[r2SCAN] GdPt6Pb (space group Fm-3m): maximum local magnetic moment = 7.01 μ_B, volume magnetization μ0M = 0.60 T, absolute DOS spin polarization at EF = 1 %, E(lowest non-FM order) − E(FM) = 11 meV per magnetic atom
[r2SCAN] U₂Rh₆B (space group Fm-3m, #225): maximum local magnetic moment = 1.64 μ_B, volume magnetization μ0M = 0.15 T, absolute DOS spin polarization at EF = 78 %, E(lowest non-FM order) − E(FM) = 64 meV per magnetic atom
[r2SCAN] MnF₂ (space group Pbcn, #60): maximum local magnetic moment = 4.20 μ_B, volume magnetization μ0M = 0.00 T, E(lowest non-FM order) − E(FM) = -32 meV per magnetic atom; vs experiment: MnF2 (rutile, P42/mnm): ordered moment 5 μB (for Mn)
[r2SCAN] Na₂Fe₃O₆ (space group C2/m, #12): maximum local magnetic moment = 3.82 μ_B, volume magnetization μ0M = 0.00 T
[r2SCAN+U+rVV10] ScCrF5 (space group Pmma): maximum local magnetic moment = 3.08 μ_B, volume magnetization μ0M = 0.00 T, E(lowest non-FM order) − E(FM) = -37 meV per magnetic atom
[r2SCAN+U] CaVF6 (space group R-3) (remark: the magnetic order is undecided): maximum local magnetic moment = 0.79 μ_B, volume magnetization μ0M = 0.10 T, E(lowest non-FM order) − E(FM) = 0.0 meV per magnetic atom
[PBE] LaMn₂Al₂B (space group P4/mmm, #123): maximum local magnetic moment = 1.35 μ_B, volume magnetization μ0M = 0.00 T, absolute DOS spin polarization at EF = 0.0 %, E(lowest non-FM order) − E(FM) = -1 meV per magnetic atom
[r2SCAN] KCu₂F₆ (space group Ima2, #46): maximum local magnetic moment = 0.98 μ_B, volume magnetization μ0M = 0.00 T, absolute DOS spin polarization at EF = 1 %, E(lowest non-FM order) − E(FM) = -52.8 meV per magnetic atom
[r2SCAN+U+rVV10] CsCrBr₃ (space group C2/c, #15): maximum local magnetic moment = 3.55 μ_B, volume magnetization μ0M = 0.00 T, E(lowest non-FM order) − E(FM) = -29 meV per magnetic atom
[PBE] LiMn₂TeO₆ (space group Pc, #7): maximum local magnetic moment = 2.99 μ_B, volume magnetization μ0M = 0.00 T, E(lowest non-FM order) − E(FM) = -31 meV per magnetic atom
[r2SCAN] Tl3Fe3O3(BO3)2 (space group P321) (remark: the magnetic order is undecided): maximum local magnetic moment = 3.69 μ_B, volume magnetization μ0M = 0.00 T, E(lowest non-FM order) − E(FM) = -244 meV per magnetic atom
[r2SCAN] TlFeO₂ (space group R3, #146): maximum local magnetic moment = 3.54 μ_B, volume magnetization μ0M = 0.00 T, E(lowest non-FM order) − E(FM) = -379 meV per magnetic atom
[r2SCAN] Mg2CrN3 (space group Cmc21): maximum local magnetic moment = 0.90 μ_B, volume magnetization μ0M = 0.17 T, E(lowest non-FM order) − E(FM) = 4 meV per magnetic atom
[PBE] BeFeF₄ (space group Cmcm, #63): maximum local magnetic moment = 3.33 μ_B, volume magnetization μ0M = 0.00 T, E(lowest non-FM order) − E(FM) = -1 meV per magnetic atom
[r2SCAN+U] K2FeF4 (space group I4/mmm): maximum local magnetic moment = 3.44 μ_B, volume magnetization μ0M = 0.00 T, E(lowest non-FM order) − E(FM) = -29 meV per magnetic atom
[r2SCAN+U+rVV10] Cs₂KCrCl₆ (space group Fm-3m, #225): maximum local magnetic moment = 2.73 μ_B, volume magnetization μ0M = 0.00 T, E(lowest non-FM order) − E(FM) = -1 meV per magnetic atom